Compound & Case & Functional & Result \\
\hline
first intermediate of Ge–O bond scission in Ge(OH)-OGeOH (GeO cluster model) by HF in water & 3 further explicit waters, etchant at 1 mol/L, associative path; at this point: adduct & ωB97M-V/SMD//B3LYP-D4 & Wiberg index of the scissile Ge–O bond to the leaving group 0.70; IAO-derived charge of the germanium center 0.90 e; leaving-oxygen IAO charge -0.89 e; Wiberg bond order of the new Ge–F bond 0.59 \\
the first transition state in the aqueous cleavage of the Ge-O bond of Ge(OGeH3)(OH)2-OGeH3 (a cluster model of GeO2) by HF2⁻ & 3 further explicit waters, etchant at 1 mol/L, associative path; at this point: Ge-F forms & ωB97M-V/SMD//B3LYP-D4 & Wiberg index of the scissile Ge–O bond to the leaving group 0.71; IAO-derived charge of the germanium center 1.73 e; leaving-oxygen IAO charge -0.93 e; WBI of the forming Ge–F bond 0.16 \\